First-principles data

formula	case	theory	remark	result
polar orthorhombic HfO2 doped with 6.25% Sc (cation-site basis) with both compensating (1.56%) and uncompensated (3.12%) vacancies on the O sites	zero external stress, single Hf30Sc2O61 SQS cell, concerted ferroelectric switching by O migration across the cation layers via Pbcm	DFT-PBEsol	not checked against measurements	switching barrier 161.4 meV per formula unit; energy of the reversed state relative to the start, with the dopants left in place 15.4 meV per formula unit; spontaneous polarization (half the charge switched along c) 66.9 μC/cm²
polar orthorhombic (Pca21) Hf0.5Zr0.5O2	(111) film at -3% biaxial strain, one quasi-random Hf16Zr16O64 cell, lowest unconstrained path found for polarization reversal in 32 formula units	DFT-r2SCAN	not checked against measurements; the path passes a structure below both polar states	switching barrier 22.0 meV per formula unit
Pca2₁ ZrO2 with 6.25% Ge on the cation sites	-3% biaxially strained (001) film, disorder represented by a single Zr30Ge2O64 SQS, concerted polarization flip along the tetragonal pathway	r²SCAN+rVV10	not checked against measurements	switching barrier 45.1 meV per formula unit; energy of the reversed state relative to the start, with the dopants left in place 8.9 meV per formula unit; spontaneous polarization (half the charge switched along c) 56.4 μC/cm²
wurtzite ZnO	(0001) film at +2% biaxial strain, uniform polarization reversal through the layered hexagonal structure	DFT-r2SCAN	not checked against measurements	switching barrier 154.7 meV per formula unit
layered La-doped Pca2₁ ZrO2, La on 6.25% of cation sites filling adjacent cation planes ⊥ b in turn, with compensating vacancies on 1.56% of O sites	stress-free Zr30La2O63 supercell, uniform polarization switching through the Pbcm phase, oxygen passing through the cation planes	DFT (LDA)	not checked against measurements	switching barrier 132.3 meV per formula unit; energy of the reversed state relative to the start, with the dopants left in place -0.2 meV per formula unit; spontaneous polarization (half the charge switched along c) 66.1 μC/cm²
polar orthorhombic (Pca21) HfO2	(011) film at +2% biaxial strain, uniform polarization reversal with oxygen crossing the cation planes, through Pbcm	r²SCAN+rVV10	not checked against measurements	switching barrier 164.4 meV per formula unit; spontaneous polarization (half the charge switched along c) 71.4 μC/cm²; spontaneous polarization (normal to the film) 49.4 μC/cm²
wurtzite AlN with Ca on 12.5% of the cation sites and Ge on 12.5% of the cation sites	stress-free, one quasi-random Al36Ca6Ge6N48 cell, lowest unconstrained path found for polarization reversal in 48 formula units	HSE06 on r²SCAN+rVV10 geometries	not checked against measurements	switching barrier 63.5 meV per formula unit
Hf0.5Zr0.5O2 (polar orthorhombic Pca2₁) doped with Gd on 6.25% of the cation sublattice and charge-balanced by vacancies on 1.56% of O sites	ε = -1% (biaxial), (111) film, Hf15Zr15Gd2O63 SQS supercell, uniform P reversal, spacer and polar layers trading places	DFT-PBEsol	not checked against measurements	switching barrier 46.5 meV per formula unit; energy of the reversed state relative to the start, with the dopants left in place 20.0 meV per formula unit; spontaneous polarization (half the charge switched along c) 50.8 μC/cm²
wurtzite GaN with 8.33% Ca and 4.17% Ta on the cation sublattice	σ = 0, Ga42Ca4Ta2N48 SQS (one configuration), lowest path found for P reversal of 48 f.u., no constraint on the path	DFT (LDA)	not checked against measurements	switching barrier 96.7 meV per formula unit
wurtzite AlN alloyed with Sc at 41.7% of cation sites, where Sc-containing and Sc-free basal cation planes alternate	homogeneous ferroelectric switching via the layered hexagonal (h-BN-like) state, Al28Sc20N48 supercell, zero external stress	DFT-PBEsol	not checked against measurements	switching barrier 50.6 meV per formula unit; energy of the reversed state relative to the start, with the dopants left in place 0.0 meV per formula unit
polar orthorhombic (Pca21) ZrO2 with Lu on 3.12% of the cation sites and Nb on 3.12% of the cation sites	stress-free, one quasi-random Zr30LuNbO64 cell, uniform polarization reversal through the tetragonal structure	DFT (LDA)	not checked against measurements	switching barrier 37.4 meV per formula unit; energy of the reversed state relative to the start, with the dopants left in place -1.0 meV per formula unit; spontaneous polarization (half the charge switched along c) 56.5 μC/cm²
polar orthorhombic (Pca21) ZrO2 with uncompensated vacancies on 3.12% of the O sites	stress-free, Zr32O62 cell, lowest unconstrained path found for polarization reversal in 32 formula units	r²SCAN+rVV10	not checked against measurements; a path that begins at a vacancy wasn't tried	switching barrier 43.2 meV per formula unit
wurtzite Al0.67Sc0.33N with 2.08% Mg and 2.08% Ti on the cation sublattice	zero stress, one Al30Sc16TiMgN48 SQS supercell, coherent switching path through the planar layered-hexagonal structure	DFT-r2SCAN	not checked against measurements	switching barrier 76.9 meV per formula unit; energy of the reversed state relative to the start, with the dopants left in place 5.9 meV per formula unit; spontaneous polarization (half the charge switched along c) 109.4 μC/cm²
wurtzite-structure AlN with an overall cation-site B fraction of 16.7% and the dopants filling adjacent cation layers along c in turn	homogeneous ferroelectric switching via the layered hexagonal (h-BN-like) state, Al40B8N48 supercell, zero external stress	HSE06 on r²SCAN+rVV10 geometries	not checked against measurements	switching barrier 366.2 meV per formula unit
wurtzite Al0.83Sc0.17N with La on 16.7% of the cation sites	stress-free, one quasi-random Al32Sc8La8N48 cell, lowest unconstrained path found for polarization reversal in 48 formula units	r²SCAN+rVV10	not checked against measurements; the path passes a structure below both polar states	switching barrier 16.3 meV per formula unit
Mg-doped wurtzite ZnO with Mg on 66.7% of cation sites	(0001) film biaxially strained by 0%, one Mg32Zn16O48 SQS, P reversal in 48 f.u., lowest path found, path unconstrained	DFT (LDA)	not checked against measurements	switching barrier 58.1 meV per formula unit
polar orthorhombic (Pca21) HfO2 with Ba on 3.12% of the cation sites and compensating vacancies on 1.56% of the O sites	(001) film at +2% biaxial strain, one quasi-random Hf31BaO63 cell, uniform polarization reversal with oxygen crossing the cation planes, through Pbcm	DFT (LDA)	not checked against measurements	switching barrier 153.9 meV per formula unit; energy of the reversed state relative to the start, with the dopants left in place -0.1 meV per formula unit; spontaneous polarization (half the charge switched along c) 66.2 μC/cm²
La-doped wurtzite Al0.67Sc0.33N with La on 8.33% of cation sites	(0001) film with εxx = εyy = 0% in the film plane, one Al28Sc16La4N48 SQS supercell, all dipoles reversed together via the layered hexagonal structure	DFT-PBEsol	not checked against measurements	switching barrier 263.5 meV per formula unit; energy of the reversed state relative to the start, with the dopants left in place 10.7 meV per formula unit; spontaneous polarization (half the charge switched along c) 102.6 μC/cm²
Pca2₁ ZrO2 with 6.25% Ti on the cation sites	(001) film with εxx = εyy = +1% in the film plane, one Zr30Ti2O64 SQS supercell, homogeneous reversal via space group Pbcm, O atoms traversing the cation planes	DFT-r2SCAN	not checked against measurements	switching barrier 148.7 meV per formula unit; energy of the reversed state relative to the start, with the dopants left in place 0.2 meV per formula unit; spontaneous polarization (half the charge switched along c) 74.4 μC/cm²
polar orthorhombic (Pca21) Hf0.5Zr0.5O2 with Ge on 6.25% of the cation sites	(111) film at +1% biaxial strain, one quasi-random Hf15Zr15Ge2O64 cell, lowest unconstrained path found for polarization reversal in 32 formula units	HSE06 on r²SCAN+rVV10 geometries	not checked against measurements; the saddle is unconfirmed	switching barrier 12.3 meV per formula unit
wurtzite AlN with Zn on 25% of the cation sites and V on 12.5% of the cation sites	stress-free, one quasi-random Al30Zn12V6N48 cell, lowest unconstrained path found for polarization reversal in 48 formula units	r²SCAN+rVV10	not checked against measurements	switching barrier 68.9 meV per formula unit
polar o-ZrO2 co-doped on the cation sublattice with Y (6.25%) and Ta (6.25%)	zero external stress, single Zr28Y2Ta2O64 SQS cell, concerted ferroelectric switching by O migration across the cation layers via Pbcm	HSE06 on r²SCAN+rVV10 geometries	not checked against measurements	switching barrier 159.7 meV per formula unit
polar orthorhombic (Pca21) ZrO2 with Ba on 3.12% of the cation sites and compensating vacancies on 1.56% of the O sites	(001) film at +1% biaxial strain, one quasi-random Zr31BaO63 cell, uniform polarization reversal through the tetragonal structure	HSE06 on r²SCAN+rVV10 geometries	not checked against measurements; the tetragonal structure is no minimum here, so the path may pass by others	switching barrier 39.0 meV per formula unit
Hf0.5Zr0.5O2 (polar orthorhombic Pca2₁) doped with Er on 12.5% of the cation sublattice and charge-balanced by vacancies on 3.12% of O sites	stress-free, one SQS (Hf14Zr14Er4O62), homogeneous switching, polar layers become spacers and spacers become polar	HSE06 on r²SCAN+rVV10 geometries	not checked against measurements	switching barrier 38.1 meV per formula unit